Computed values

Formula, Space group, Case, Theory, Remark, Result, expt.
In2S3, R-3c, +5.4% shear strain between [11-20] and [1-100], DD-RSH-CAM, -, calculated minimum vertical band gap 1.606 eV, "unstrained In2S3 (β, I41/amd): smallest direct gap 2.03 eV (300 K, optical)"
In2KTlO2, Cm, -, DFT-r2SCAN, -, calculated E_g 0.00 eV, -
C6H8N3O5Re, P-1, -, HSE06+D3(BJ), -, calculated minimum vertical band gap 4.464 eV; Hill shear modulus 6.14 GPa; Young's modulus E in the Hill approximation 15.73 GPa; Poisson's ratio (Voigt–Reuss–Hill average) 0.281, -
V6MoFe, P4/mmm, +1.6% biaxial strain in the (001) plane, PET-OMat-S (machine-learned potential), -, E(ε) − E(0) 6.797 meV per atom; mean biaxial stress (tension positive) 5.060 GPa, -
C26H16O2, P2/c, -, r2SCAN+D4, -, mean atomic volume 9.4 Å³/atom, -
YGe2, P6/mmm, -, DFT-HSE06, doubtful: it includes the strain energy of another functional's geometry, E_form -0.52 eV atom⁻¹, -
NaAlSe2, P-3m1, -, DFT (LDA), -, E_form -1.04 eV atom⁻¹, -
Mo2Co4NbTa, P-4m2, -, DFT-PBEsol, -, mean atomic volume 13.1 Å³/atom, -
C2I4O2Pt2, C2/c, -0.75% (001) biaxial strain, HSE06+D3(BJ), doubtful, hole effective mass (harmonic mean over directions) 1.839 m_e, -
Ag2CO3, P21/m, +0.75% uniaxial strain along [100], DFT-HSE06, -, calculated minimum vertical band gap 2.682 eV, -
Sn3S, Pmm2, +3% biaxial strain in the (001) plane, DFT-PBEsol, -, mean atomic volume 26.8 Å³/atom, -
Pb4Fe, P4/mcc, -, rVV10, doubtful, DOS within ~0.4 eV of E_F 0.718 states/eV per atom, -